compound & symmetry & case & functional & remark & result \\
\hline
the gas-phase reaction IrBr3 + NH3 → IrBr2(NH2) + HBr & - & - & ωB97M(2)//PBE0-D3(BJ) & not checked against measurements; a ground state's spin is unsure; the products need a change of spin; the barrier from the reactants' complex may be much higher & activation enthalpy at 298 K (one step, from separated reactants) 22.1 kJ/mol \\
rutile-type TiO2 & - & (100) film clamped to the lattice of IrO2, space group Pnn2, the ideal rutile cell's axes, single domain at 0 K and fixed strain & DFT-LDA & the same calculation in r2SCAN+rVV10 missed its lab check; the cell is polar, so this may be a frozen ferroelectric's response; undoped rutile TiO2 comes out much too soft & mean static permittivity 67.5; static permittivity normal to the film 79.9; static permittivity along a 79.9; static permittivity along b 75.7; static permittivity along c 47.0 \\
single N atom adsorbed on clean TiN(100) & - & - & r²SCAN+rVV10 & not checked against measurements; the program warned about an electronic state & adsorption energy from the free atom (negative if bound) -3.851 eV \\
bare Mo(110) surface & - & C atom (bonded to H and 2 C, and to 3 Mo of the surface) of intact adsorbed CoCp2, at a coverage of 0.89/nm² & r²SCAN ΔSCF on r²SCAN+rVV10 geometries & not checked against measurements; partly dissociated, with a bond stretched by over 18% & core-level C 1s binding-energy shift (relative to C bonded to 4 H in gaseous CH4, after adding the adsorbate-free surface's work function) -1.84 eV; initial-state part of the C 1s shift (relative to C bonded to 4 H in gaseous CH4, after adding the adsorbate-free surface's work function) 2.52 eV; final-state (screening) part of the C 1s shift (relative to C bonded to 4 H in gaseous CH4, after adding the adsorbate-free surface's work function) -4.36 eV \\
CoSi & P213 & free-standing 1.75 nm thick (100) film, 32 atomic layers, both faces Co/Si-terminated and cut 0.87 Å above the next Co/Si layer, 300 K, current along the more conductive in-plane <100> axis & r2SCAN meta-GGA & not checked against measurements; magnetic here, unlike the bulk, perhaps spuriously; functionals differ widely on its moments & ballistic conductance per width 4.41 G₀/nm; ballistic conductance per cross-sectional area 0.195 ×10¹⁵ S/m²; ratio to the bulk's ballistic conductance per area 2.97; ratio to the bulk's conductivity (at the same constant relaxation time) 3.79; share of the ballistic conductance in the majority spin channel 55 % \\
a-InGaZnO4 & - & O atom (bonded to 2 In and 2 Ga; 2.87 Å from the defect) at an O vacancy holding one H (charge -1; as H on metal; the missing O was bonded to 2 Ga and 1 Zn; nearest metals Zn at 1.6 Å, Ga at 1.8 Å, Ga at 1.9 Å, Zn at 3.2 Å and In at 3.3 Å) & LAK on r²SCAN geometries & such values missed their lab check; a learned potential made the glass; it may ionize in a larger cell; metals trap two of the electrons, and in HSE06 such forms are almost never as stable as charge +1 & quadrupole coupling C_Q of ¹⁷O 3.23 MHz \\
OsAl & Pm-3m & Al self-interstitial (Al_{i}) & r2SCAN meta-GGA & a host atom left its site as it relaxed & relaxation volume (216-site supercell) 23.7 Å³; distance from the defect atom to the nearest Al atom 2.12 Å \\
bare monoclinic ZrO2(-111) & - & ordered monolayer of the phosphonic acid C2H7O3P (R-PO(OH)2 → RPO3H* + H*, R = ethyl, H* on a surface anion), 4.51 molecules per nm², 2 per cell & r²SCAN+rVV10 on rev-vdW-DF2 geometries & not checked against measurements; a proton has passed between the heads, so the equation gives their average form & reaction energy per molecule (from the uncoated surface and the gas, negative if favourable) -3.01 eV \\
hexagonal gallium(III) nitride & - & pair made of a H interstitial defect and Sc substituting for Ga (H_{i}–Sc_{Ga}), spin state with total moment 1 μB for defect charge 0 and 0 μB for defect charge -1 & HISS & one charge is never the lowest (negative U); the pair isn't bound at some charges; such values missed their lab check & vertical emission energy if radiative (electron capture at charge 0) 0.92 eV; vertical photoionization energy (electron release from charge -1) 3.11 eV; vertical emission energy if radiative (hole capture at charge -1) 0.94 eV; vertical photoionization energy (hole release from charge 0) 3.14 eV \\
reaction F3NO(g) + e⁻ → NF3⁺(g) + O(g) + 2e⁻ & - & - & CCSD(T)//ωB97X-D3(BJ) & not checked against measurements & thermochemical threshold energy at 0 K 15.40 eV \\
an isolated pair of neutral N and Ga atoms & - & lowest electronic state found, relative to the separate atoms & scalar-relativistic PBE0 & not checked against measurements & interaction energy (1.5 Å apart) -0.315 eV; interaction energy (1.6 Å apart) -1.410 eV \\
Rh(111) with adsorbed CH2CHCCH2 & - & - & rev-vdW-DF2 & - & shortest bond from adsorbate C to surface Rh 2.01 Å; C-H bond length within the adsorbate 1.10 Å; longest C-C bond length within the adsorbate 1.47 Å \\
indium zinc oxide (amorphous, 1 In per 5 Zn) & - & O atom (bonded to 4 Zn; 3.03 Å from the defect) at interstitial H (charge -1; as H on metal; nearest metals Zn at 1.6 Å, Zn at 1.9 Å, Zn at 2.4 Å, Zn at 2.4 Å and Zn at 2.9 Å) & LAK on r²SCAN geometries & such values missed their lab check; a learned potential made the glass; usually not the lowest form at this charge & quadrupole coupling C_Q of ¹⁷O -2.89 MHz \\
W & Im-3m & Sn migration by the vacancy mechanism, path: the lowest for long-range travel, on W's site, paired with a vacancy of W & RPBE & the same calculation in PBEsol missed its lab check & lowest principal value of the saddle's elastic dipole less the ground state's orientation average (positive if it expands the crystal) -2.8 eV; middle principal value of the saddle's elastic dipole less the ground state's orientation average (positive if it expands the crystal) 1.8 eV; highest principal value of the saddle's elastic dipole less the ground state's orientation average (positive if it expands the crystal) 6.3 eV \\
gas-phase reaction SiH3(NHEt) → SiH3(NH2) + C2H4 & - & - & ωB97M(2)//PBE0-D3(BJ) & not checked against measurements & activation enthalpy at 298 K (one step) 298.3 kJ/mol \\
aqueous cleavage of the Ge-Si bond of Ge(OSiH3)3-SiH3 (a cluster model of SiGe under its native oxide) by F⁻ & - & 3 added explicit waters, c(etchant) = 1 mol/L, associative path instead of the lowest path located & r²SCAN-D4/SMD//B3LYP-D4 & this method missed its lab check; rough, as a constrained structure stands in for a saddle; ωB97M-V's barriers for Ge and SiGe are far above those from measured etch rates & Gibbs energy barrier at 25 °C (largest rise from the reactants or any minimum reached first) 150.1 kJ/mol \\
beta-Ga2O3 & C2/m & interstitial N, net spin 1 μB at charge 0 and 0 μB at charge -1, in a metastable form at charge 0 & HISS & this method missed its lab check & transition level above valence band (0/-1) 3.19 eV; transition level below conduction band (0/-1) 2.20 eV \\
reaction AlH(Me-amd)* → Al(Me-amd)* + H* on Al-terminated RuAl(100) & - & Me-amd: N,N'-dimethylacetamidinate & RPBE//rev-vdW-DF2 & this method puts whole depositions too far uphill & reaction energy (each species adsorbed separately) 0.51 eV \\
the reaction CH3C(CH)CH3* → CH3C(C)CH3* + H* on Ru(0001) & - & - & harmonic transition-state theory on rev-vdW-DF2 & this method missed its lab check on barriers & log10 of the forward rate constant in s⁻¹ (200 °C) 12.7; log10 of the forward rate constant in s⁻¹ (300 °C) 12.9; log10 of the forward rate constant in s⁻¹ (400 °C) 13.0; log10 of the backward rate constant in s⁻¹ (300 °C, per site at unit coverages) 7.6 \\
Cu2O(100) with 5.6 bridging OH per nm² (a model of copper's native oxide) & - & reaction O-H* + Ru(tmm)(CO)3 → O-Ru(CO)3(tmm·H)* (Ru(tmm)(CO)3 = tricarbonyl(trimethylenemethane)ruthenium), 1.43 nm² cell & optB88-vdW//r²SCAN+rVV10 & not checked against measurements & reaction energy (from the separated reactants to the adsorbed products) -0.41 eV \\
dried amorphous SiO2, with strained, exposed Si and 1.4 free OH per nm² & - & C atom (in C2H5O; bonded to 3 H and C) of reacted Si(OEt)4 (split into C6H15O3Si (on O) and C2H5O (on Si)), coverage 0.69 per nm² & PBEsol ΔSCF on r²SCAN+rVV10 geometries & its lab check passed, but had no case like this; one small patch, and a learned potential made the glass; the surface is metastable, as it has a lower form; other products may be lower & core-level C 1s binding energy (from the vacuum level of the adsorbate-free surface, calibrated to one measured line) 290.58 eV \\
silicon-I & - & pair made of a N interstitial defect and a substitutional As dopant (N_{i}–As_{Si}), charge 0, Cs symmetry, local vibrational mode: the highest of 3 & r2SCAN meta-GGA & - & share of the mode's kinetic energy (on the defect's N) 0.80; share of the mode's kinetic energy (on a Si 1.71 Å from the defect's N) 0.09; share of the mode's kinetic energy (on a Si 1.73 Å from the defect's N) 0.09; share of the mode's kinetic energy (on a Si 1.80 Å from the defect's N) 0.02; angle of the motion from a ⟨111⟩ direction (for the defect's N) 4 degrees \\
WC & P-6m2 & free-standing 1.85 nm thick (0001) film, 13 atomic layers, both faces W-terminated & r2SCAN meta-GGA & not checked against measurements & excess energy over the bulk crystal (0 K, surplus atoms referred to W metal) 0.250 eV/atom; excess energy per nominal surface area (0 K, surplus atoms referred to W metal) 3.54 J/m² \\
β-silicon carbide & - & N interstitial defect (N_{i}) & r²SCAN with HSE06 band edges & a lower state may be missing & zero phonon line (hole capture at charge 0) 1.25 eV; relaxation energy (hole capture at charge 0) 0.41 eV; mean phonon energy (hole capture at charge 0) 107 meV; lower bound on the Huang Rhys factor (hole capture at charge 0) 3.9; classical barrier to nonradiative capture (hole capture at charge 0) 0.42 eV; emission width at 300 K (hole capture at charge 0) 0.50 eV \\